the Ni/3C-SiC (110) metal-semiconductor junction was studied in r2SCAN meta-GGA, where its interface energy equals 1.66 J/m².
the ZrNi2Si2/3C-SiC (110) metal-semiconductor junction was studied in r2SCAN with HSE06 band edges (remark: this method failed its lab check), where its electron barrier equals 0.56 eV and its hole barrier equals 1.66 eV.
an orthorhombic Pt2Ge3 (001)/rhombohedral As (0001) junction was studied in r2SCAN+rVV10, where its work of separation equals 0.83 J/m², its shortest distance across equals 2.46 Å and its contact potential equals 0.30 eV.
Pnma SnSe(100) on R-3 NaBiO3(0001) was studied in r2SCAN+rVV10 with HSE06 band edges, where its valence offset (film less substrate) equals 2.76 eV and its conduction offset (film less substrate) equals 1.11 eV.
Within r2SCAN meta-GGA, a crystalline MoYN2 electrode on a-HfO2, interfacial oxygen 2 nm⁻² (remark: a learned potential made the glass; this method failed its lab check) is found to have an effective work function of 3.883 eV.
Within r2SCAN+rVV10, a monoclinic Ta2Te3 (20-1)/rhombohedral GeSb2Te4 (0001) junction is found to have a shortest distance across of 3.48 Å and an interface dipole of 0.13 eV.
a K (110) coating on scheelite-structured LiYF4 (101) was studied in r2SCAN+rVV10 (remark: this method failed a lab check: a work of adhesion's change between two substrates), where its work of separation equals 0.33 J/m², its work of adhesion (at most twice the metal's surface energy) equals 0.26 J/m² and its contact angle equals 0 degrees.
the In0.625Ga0.375As0.9375P0.0625/Al0.5In0.5As heterojunction (substrate: InP(110)) was studied in HSE06 + SOC, where its electron barrier from the first layer into the second equals 0.532 eV, its hole barrier from the first layer into the second equals 0.281 eV, its calculated first layer's gap equals 0.606 eV and its calculated second layer's gap equals 1.420 eV.
an orthorhombic SrZrO3 (010)/fcc Pt (100) junction was studied in r2SCAN+rVV10 (remark: this method missed its lab check), where its electronic permittivity of the film along the normal equals 4.25.
Within r2SCAN+rVV10 with HSE06 band edges, cubic AlAs (100) on a rhombohedral La4Ti3O12 (10-14) substrate is found to have a valence offset (film less substrate) of 3.33 eV and a conduction offset (film less substrate) of 0.81 eV.
Within r2SCAN with HSE06 band edges, the TiGa3/4H-SiC (0001) metal-semiconductor junction (remark: this method failed its lab check) is found to have an electron barrier of 1.47 eV and a hole barrier of 1.67 eV.
ML BiOBr on an In (001) electrode was studied in r2SCAN+rVV10 with HSE06 band edges (remark: this method failed a lab check: a barrier's change between two contacts, against spectra), where its hole barrier equals 3.463 eV.